DFT results

Q: What does Stillinger-Weber (force field) give for Hg$_2$Zn$_2$SSe$_3$ (space group R3m, rhombohedral)?
A: The lowest optical phonon frequency at Γ (imaginary shown as negative) is 36.69 1/cm.

Q: What does DFT (r2SCAN) give for Ba$_4$SrAu$_2$S$_7$O (space group Cm, monoclinic) (+3% biaxial strain in the (100) plane, other dimensions held)?
A: The lowest optical phonon frequency at Γ (imaginary shown as negative) is 38.54 1/cm.

Task: estimate the hybrid DFT (HSE06) result for the Nb-Sc-Zn compound Nb$_3$Sc$_2$Zn (space group P4/mmm, tetragonal) (on the lattice of Zr3Sc2Zn).
Answer: lowest optical phonon frequency at Γ (imaginary shown as negative) 85.94 1/cm

Task: estimate the PET-OMAD-S+D3(BJ) (machine-learned potential) result for lead cadmium iodide (Pb$_2$CdI$_6$) (space group P$\bar{3}$1m, trigonal).
Answer: lowest optical phonon frequency at Γ (imaginary shown as negative) 10.87 1/cm

Task: estimate the DFT (r2SCAN) result for cesium sodium mercury sulfide (CsNaHgS$_2$) (space group I$\bar{4}$m2, tetragonal).
Answer: lowest optical phonon frequency at Γ (imaginary shown as negative) 41.12 1/cm

Task: estimate the DFT (r2SCAN) result for Cs$_2$PbCl$_2$At$_2$ (space group I4/mmm, tetragonal) (at 1.5 GPa).
Answer: lowest optical phonon frequency at Γ (imaginary shown as negative) 23.02 1/cm, ε$_∞$ (isotropic average) 3.940 and zero-frequency electronic refractive index (directional average) 1.985

Task: estimate the hybrid DFT (HSE06) result for vanadium silicide (VSi) (space group Pnma, orthorhombic).
Answer: lowest optical phonon frequency at Γ (imaginary shown as negative) 213.3 1/cm

Task: estimate the DFT (PBEsol) result for barium lutetium oxide (Ba$_3$Lu$_4$O$_9$) (space group R3, rhombohedral) (+1.5% uniaxial strain along [1-100], other dimensions held).
Answer: lowest optical phonon frequency at Γ (imaginary shown as negative) 32.65 1/cm, ε$_∞$ (isotropic average) 4.383 and zero-frequency electronic refractive index (directional average) 2.094